Task: estimate the GGA-PBEsol result for rhombohedral LiScZr2O6 (#146) (remark: doubtful).
Answer: direction-averaged hole mass mh (harmonic mean) 2.957 m0

Q: What does GGA-PBEsol give for corundum-type In2S3 ([11-20] axis strained uniaxially by +1%)?
A: The direction-averaged hole mass mh (harmonic mean) is 0.661 m0, the total energy per atom referenced to zero strain is 0.511 meV atom⁻¹ and the uniaxial normal stress (compression negative) is 0.776 GPa.

Task: estimate the GGA-PBEsol result for orthorhombic GaAl4As4Sb (#44).
Answer: direction-averaged hole mass mh (harmonic mean) 0.206 m0, G_Hill 37.33 GPa, polycrystalline Young's modulus (Hill) 94.55 GPa, νH 0.266 and calculated Vickers hardness (empirical relation) 5.637 GPa

Q: What does r2SCAN meta-GGA give for orthorhombic SiO2 (#19) (+1% isotropic strain within the (010) plane)?
A: The direction-averaged hole mass mh (harmonic mean) is 1.813 m0.

Q: What does GGA-PBEsol give for Rb2CaMgSb2 (P-4m2) (+1% uniaxial strain along [001]) (remark: doubtful)?
A: The direction-averaged hole mass mh (harmonic mean) is 0.807 m0.

Task: estimate the rVV10 result for C4H5N3O5 (P-1) (remark: doubtful).
Answer: direction-averaged hole mass mh (harmonic mean) 3.528 m0

Q: What does HSE06+D3(BJ) give for monoclinic C7H4F2Se (#11) (remark: doubtful)?
A: The direction-averaged hole mass mh (harmonic mean) is 0.906 m0.

Task: estimate the PBEsol+U result for hexagonal MgCdZnSe3 (#186) (under 1.5 GPa pressure).
Answer: direction-averaged hole mass mh (harmonic mean) 0.350 m0

Q: What does HSEsol give for trigonal Na2ThP2 (#164) (remark: doubtful)?
A: The direction-averaged hole mass mh (harmonic mean) is 0.936 m0.

Task: estimate the TASK result for berndtite (SnS2) (#164) (+1.2% shear deformation between [1-100] and [11-20]) (remark: doubtful).
Answer: direction-averaged hole mass mh (harmonic mean) 1.683 m0

Q: What does r2SCAN meta-GGA give for monoclinic Cd5Be3S7Te (#8) ([010] axis strained uniaxially by -2%)?
A: The direction-averaged hole mass mh (harmonic mean) is 0.560 m0, the total energy per atom referenced to zero strain is 2.058 meV atom⁻¹ and the uniaxial normal stress (compression negative) is -1.424 GPa.

Q: What does r2SCAN meta-GGA give for AgCuAl2S4 (I-42m) (at 5 GPa)?
A: The direction-averaged hole mass mh (harmonic mean) is 0.676 m0.